First-principles data

Calculations on a vacancy of In in InGaZnO4 [P2/m] (Ga and Zn ordered in rows, charge 0, spin 1/2, on the In site with 6 O at a mean 2.19 Å, about C1 symmetry, nucleus: In with 6 O at 2.08 to 2.41 Å, 2.41 Å from the atom with the most spin) with HSE06 hybrid DFT (remark: the state is in doubt) yield a ¹¹⁵In nuclear quadrupole coupling constant of 233 MHz, a nuclear quadrupole coupling asymmetry η of 0.62, a ∫(ρ↑ − ρ↓) dV over the atom's Voronoi cell of -0.002 electrons, an integrated s spin density inside the atomic PAW sphere of -0.001 electrons and a local p-channel spin population (PAW-sphere projection) of -0.002 electrons.

With r²SCAN on HSE06 geometries, we obtain for a fluorine-on-oxygen substitution next to a vacant silicon site in α-quartz SiO2 [P3221, trigonal] (charge -2, spin 1/2, about C1 symmetry, nucleus: O with 1 Si at 1.60 Å, with the most spin) (remark: HSE06, which gave the structure, may spread the hole too far; in a test radical the isotropic part was over 25% off the all-electron value) a ¹⁷O isotropic hyperfine coupling constant of -106 MHz and an anisotropic ¹⁷O hyperfine coupling constant b (A∥ = a + 2b) of -95.1 MHz.